{"compound": "CoFeO₄B warwickite", "method": "r2SCAN+U", "⟨V_Bader⟩(Co) [Å3]": 9.1, "⟨V_Bader⟩(Fe) [Å3]": 7.7, "⟨V_Bader⟩(B) [Å3]": 1.6, "⟨V_Bader⟩(O) [Å3]": 12.5}
{"compound": "La3FeWO6S3", "space_group": "P63/m", "method": "r2SCAN", "⟨V_Bader⟩(La) [Å3]": 18.1, "⟨V_Bader⟩(Fe) [Å3]": 9.1, "⟨V_Bader⟩(W) [Å3]": 9.2, "⟨V_Bader⟩(O) [Å3]": 12.4, "⟨V_Bader⟩(S) [Å3]": 22.8}
{"compound": "Co₂Fe", "space_group": "P4/mmm, tetragonal", "method": "r2SCAN", "⟨V_Bader⟩(Fe) [Å3]": 10.8, "⟨V_Bader⟩(Co) [Å3]": 11.5}
{"compound": "La3Ni7B2", "space_group": "R-3m", "method": "r2SCAN", "⟨V_Bader⟩(La) [Å3]": 19.4, "⟨V_Bader⟩(Ni) [Å3]": 13.6, "⟨V_Bader⟩(B) [Å3]": 8.2}
{"compound": "PtIrNi₁₄", "space_group": "Amm2, orthorhombic", "method": "r2SCAN", "⟨V_Bader⟩(Ni) [Å3]": 10.6, "⟨V_Bader⟩(Ir) [Å3]": 15.4, "⟨V_Bader⟩(Pt) [Å3]": 15.6}
{"compound": "Ca₄N₄Se", "space_group": "Pnma, orthorhombic", "method": "r2SCAN", "⟨V_Bader⟩(Ca) [Å3]": 13.6, "⟨V_Bader⟩(N) [Å3]": 16.0, "⟨V_Bader⟩(Se) [Å3]": 37.4}
{"compound": "Rb₂Na₂CmO₄", "space_group": "C2/m, monoclinic", "method": "r2SCAN", "⟨V_Bader⟩(Rb) [Å3]": 27.7, "⟨V_Bader⟩(Na) [Å3]": 9.4, "⟨V_Bader⟩(Cm) [Å3]": 16.7, "⟨V_Bader⟩(O) [Å3]": 18.3}
{"compound": "ZnMnO₅As", "space_group": "Pnma, orthorhombic", "method": "r2SCAN+U", "⟨V_Bader⟩(Zn) [Å3]": 11.7, "⟨V_Bader⟩(Mn) [Å3]": 8.0, "⟨V_Bader⟩(As) [Å3]": 7.7, "⟨V_Bader⟩(O) [Å3]": 14.8}
{"compound": "IrNiP", "space_group": "F4̄3m, cubic", "method": "r2SCAN", "⟨V_Bader⟩(Ni) [Å3]": 10.3, "⟨V_Bader⟩(Ir) [Å3]": 17.4, "⟨V_Bader⟩(P) [Å3]": 11.4}
{"compound": "Cs₂CdFeC₆N₆", "space_group": "Fm3̄m, cubic", "method": "r2SCAN", "⟨V_Bader⟩(Cs) [Å3]": 42.1, "⟨V_Bader⟩(Cd) [Å3]": 14.3, "⟨V_Bader⟩(Fe) [Å3]": 7.8, "⟨V_Bader⟩(C) [Å3]": 10.5, "⟨V_Bader⟩(N) [Å3]": 22.2}
{"compound": "Au₂Ca₅Ge₂", "space_group": "Cmce, orthorhombic", "method": "r2SCAN", "⟨V_Bader⟩(Ca) [Å3]": 15.1, "⟨V_Bader⟩(Au) [Å3]": 42.0, "⟨V_Bader⟩(Ge) [Å3]": 38.1}
{"compound": "CaLa4Te5", "space_group": "I4/m", "method": "r2SCAN+rVV10", "⟨V_Bader⟩(Ca) [Å3]": 14.8, "⟨V_Bader⟩(La) [Å3]": 24.9, "⟨V_Bader⟩(Te) [Å3]": 43.8}
{"compound": "AgIrY₃", "space_group": "Fmmm, orthorhombic", "method": "r2SCAN", "⟨V_Bader⟩(Y) [Å3]": 18.1, "⟨V_Bader⟩(Ir) [Å3]": 34.1, "⟨V_Bader⟩(Ag) [Å3]": 34.1}
{"compound": "C7H10ClN3O3S", "space_group": "P-1", "method": "r2SCAN+rVV10", "⟨V_Bader⟩(C) [Å3]": 9.7, "⟨V_Bader⟩(H) [Å3]": 4.2, "⟨V_Bader⟩(O) [Å3]": 17.0, "⟨V_Bader⟩(N) [Å3]": 16.7, "⟨V_Bader⟩(S) [Å3]": 5.1, "⟨V_Bader⟩(Cl) [Å3]": 28.1}
{"compound": "K2AgSbBr6", "space_group": "P21/c", "method": "r2SCAN+rVV10", "⟨V_Bader⟩(K) [Å3]": 21.7, "⟨V_Bader⟩(Ag) [Å3]": 19.7, "⟨V_Bader⟩(Sb) [Å3]": 20.5, "⟨V_Bader⟩(Br) [Å3]": 38.1}
{"compound": "Ti₄SrO₈", "space_group": "P1̄, triclinic", "method": "r2SCAN+U", "⟨V_Bader⟩(Sr) [Å3]": 19.4, "⟨V_Bader⟩(Ti) [Å3]": 7.8, "⟨V_Bader⟩(O) [Å3]": 15.7}